DFT results

1. PbBiVO5 [P-1], neutral Bi-on-V antisite, 32-atom cell: r2SCAN average displacement of first-nearest-neighbor atoms away from the defect site 0.267 Å, largest displacement magnitude among host-lattice atoms 0.409 Å
2. TaNi6Cu5 [P2/m], neutral Cu-on-Ni antisite (next to 7 Cu, 4 Ni and 1 Ta), 24-atom cell: r2SCAN average displacement of first-nearest-neighbor atoms away from the defect site 0.011 Å, largest displacement magnitude among host-lattice atoms 0.064 Å
3. ScZnRhO₄ [Imma], neutral Zn_{Sc}, 28-atom cell: r2SCAN average displacement of first-nearest-neighbor atoms away from the defect site 0.002 Å, largest displacement magnitude among host-lattice atoms 0.067 Å
4. SrIr₂In₉ [P6/mmm], neutral V_{Ir}, 36-atom cell: r2SCAN average displacement of first-nearest-neighbor atoms away from the defect site -0.054 Å, largest displacement magnitude among host-lattice atoms 0.272 Å
5. ZrCoZnIn [F-43m], neutral In_{Zn}, 32-atom cell: r2SCAN average displacement of first-nearest-neighbor atoms away from the defect site 0.081 Å, largest displacement magnitude among host-lattice atoms 0.083 Å
6. Pb₆S₅Te [C2/m], neutral V_{Pb} (site 1 of 2), 36-atom cell: r2SCAN average displacement of first-nearest-neighbor atoms away from the defect site 0.116 Å, largest displacement magnitude among host-lattice atoms 0.269 Å
7. Cr₂Co [I4/mmm], neutral V_{Co}, 27-atom cell: r2SCAN average displacement of first-nearest-neighbor atoms away from the defect site -0.027 Å, largest displacement magnitude among host-lattice atoms 0.042 Å
8. Sr₂HgO₂Br₂ [C2/m], neutral V_{Hg}, 28-atom cell: HSE06 average displacement of first-nearest-neighbor atoms away from the defect site 0.159 Å, largest displacement magnitude among host-lattice atoms 0.159 Å
9. K₂NaCdF₆ [I4/m], neutral V_{F} (2-fold site), 30-atom cell: r2SCAN average displacement of first-nearest-neighbor atoms away from the defect site 0.113 Å, largest displacement magnitude among host-lattice atoms 0.243 Å
10. Cs₄FeO₃ [P-1], neutral V_{Cs} (site 4 of 4), 32-atom cell: r2SCAN average displacement of first-nearest-neighbor atoms away from the defect site 0.317 Å, largest displacement magnitude among host-lattice atoms 0.401 Å
11. MnIrPtGa [I-4m2], neutral V_{Ga}, 32-atom cell: r2SCAN average displacement of first-nearest-neighbor atoms away from the defect site -0.040 Å, largest displacement magnitude among host-lattice atoms 0.141 Å
12. In₃Sn₃Se₈ [R-3m], neutral V_{In} (6-fold site), 28-atom cell: r2SCAN average displacement of first-nearest-neighbor atoms away from the defect site -0.041 Å, largest displacement magnitude among host-lattice atoms 0.470 Å
13. Mg₁₄YSn [P-6m2], neutral Sn_{Mg} (next to 12 Mg), 32-atom cell: r2SCAN average displacement of first-nearest-neighbor atoms away from the defect site 0.002 Å, largest displacement magnitude among host-lattice atoms 0.043 Å
14. CaCdPH [P6₃mc], neutral V_{Cd}, 32-atom cell: r2SCAN average displacement of first-nearest-neighbor atoms away from the defect site 0.061 Å, largest displacement magnitude among host-lattice atoms 0.200 Å
15. Ba2Ag3In6 [P31m], neutral In vacancy (4-fold site), 33-atom cell: r2SCAN average displacement of first-nearest-neighbor atoms away from the defect site -0.171 Å, largest displacement magnitude among host-lattice atoms 0.353 Å
16. ordered TiTa₀.₅Nb₀.₅Co₆ [P4/mmm], neutral Nb_{Ti}, 32-atom cell: r2SCAN average displacement of first-nearest-neighbor atoms away from the defect site 0.017 Å, largest displacement magnitude among host-lattice atoms 0.017 Å
17. LiSeAsS [Pm], neutral Li_{S}, 48-atom cell: r2SCAN (remark: doubtful: a label or description may not fit the structure that was computed) average displacement of first-nearest-neighbor atoms away from the defect site -0.275 Å
18. VMoMnFeAl [R3m], neutral V-on-Al antisite, 35-atom cell: r2SCAN average displacement of first-nearest-neighbor atoms away from the defect site -0.017 Å, largest displacement magnitude among host-lattice atoms 0.084 Å
19. YPdSn [P31m], neutral Pd_{Y}, 27-atom cell: r2SCAN average displacement of first-nearest-neighbor atoms away from the defect site -0.064 Å, largest displacement magnitude among host-lattice atoms 0.257 Å
20. CrCoB [Fmmm], neutral V_{B}, 36-atom cell: PBEsol average displacement of first-nearest-neighbor atoms away from the defect site -0.014 Å, largest displacement magnitude among host-lattice atoms 0.055 Å
21. Y₈NSe₃S₃ [R-3m], neutral V_{Se}, 30-atom cell: r2SCAN average displacement of first-nearest-neighbor atoms away from the defect site -0.079 Å, largest displacement magnitude among host-lattice atoms 0.105 Å
22. Sc₄N₂Se₃ [C2/m], neutral V_{Sc} (3-fold site), 27-atom cell: r2SCAN average displacement of first-nearest-neighbor atoms away from the defect site 0.319 Å, largest displacement magnitude among host-lattice atoms 0.420 Å
23. Ta₅Al₃ [Fmmm], neutral V_{Ta} (11-fold site), 32-atom cell: r2SCAN average displacement of first-nearest-neighbor atoms away from the defect site -0.065 Å, largest displacement magnitude among host-lattice atoms 0.565 Å
24. Na₃Mg₂BiO₆ [C2/m], neutral Bi_{Mg}, 36-atom cell: r2SCAN average displacement of first-nearest-neighbor atoms away from the defect site 0.165 Å, largest displacement magnitude among host-lattice atoms 0.226 Å